## ordered BeSe₀.₅S₀.₅ (R3m)
r2SCAN results
net moment: 0.00 μB per atom

## ordered Cd₀.₈Zn₀.₂Te (R3m)
r2SCAN+rVV10 results
net moment: 0.00 μB per atom

## FeScSi₂ (Cmce)
r2SCAN results
remark: the magnetic order is undecided
net moment: 0.01 μB per atom

## TiAu2 (I4/mmm)
r2SCAN results
net moment: 0.00 μB per atom

## FeSbO4 (I41md)
r2SCAN+U results
net moment: 0.00 μB per atom

## ZrSbSe (Immm)
r2SCAN+rVV10 results
net moment: 0.00 μB per atom

## SnCaSe₂ (P4/mmm)
r2SCAN+rVV10 results
net moment: 0.00 μB per atom

## Sc₂GeTe₄ (R-3m)
r2SCAN+rVV10 results
net moment: 0.00 μB per atom

## Fe₂CeH₆ (Cmmm)
r2SCAN results
remark: the magnetic order is undecided
net moment: 0.64 μB per atom

## CdCuF₄ (I4/mcm)
r2SCAN+U results
net moment: 0.00 μB per atom

## FeSbS (P2₁/c)
r2SCAN results
net moment: 0.00 μB per atom

## IST (Immm)
r2SCAN+rVV10 results
net moment: 0.00 μB per atom

## Na4MgSi2Se6 (C2)
r2SCAN results
net moment: 0.00 μB per atom

## Ag2MgScF7 (Imm2)
r2SCAN results
net moment: 0.00 μB per atom

## bismuth-I
r2SCAN results
net moment: 0.00 μB per atom

## L12 Fe3Al (Pm-3m)
r2SCAN results
net moment: 1.80 μB per atom
measured: Fe3Al (Fm-3m): saturation moment per atom 1.3 μB

## ZrTm₃ (P2₁/m)
r2SCAN results
remark: 4f moments left out; the magnetic order is undecided
net moment: 0.00 μB per atom

## NpSmO₄ (Fddd)
r2SCAN results
remark: 4f moments left out; the magnetic order is undecided
net moment: 0.33 μB per atom

## CuMg2InS4 (I-42m)
r2SCAN results
net moment: 0.00 μB per atom

## Cd₃LaAs₃ (P6₃/mmc)
r2SCAN+rVV10 results
net moment: 0.00 μB per atom

## Zr₂HfN₄ (Cmcm)
HSE06 results
net moment: 0.00 μB per atom

## VLa₃O₆ (Cmc2₁)
HSE06 results
net moment: 0.20 μB per atom

## Sr₂OCN₂ (R-3m)
r2SCAN results
net moment: 0.00 μB per atom

## NaAlP (P-3m1)
r2SCAN results
net moment: 0.00 μB per atom

## Ni₂Sc₃Si₃ (Cmcm)
r2SCAN results
net moment: 0.00 μB per atom

## PbSnO4 (Cmmm)
r2SCAN results
net moment: 0.00 μB per atom

## ZnLiCsO₂ (C2/c)
r2SCAN results
net moment: 0.00 μB per atom

## NbCuGe (P4/nmm)
r2SCAN results
net moment: 0.00 μB per atom

## GaZnPS (R3m)
r2SCAN results
net moment: 0.00 μB per atom

## ZnTi₃C₂ MAX phase
PBEsol results
net moment: 0.00 μB per atom

## TiNiF₆ (R-3)
r2SCAN+U+rVV10 results
net moment: 0.00 μB per atom

## Tb₅AsS₅ (C2/m)
r2SCAN results
remark: 4f moments left out
net moment: 0.00 μB per atom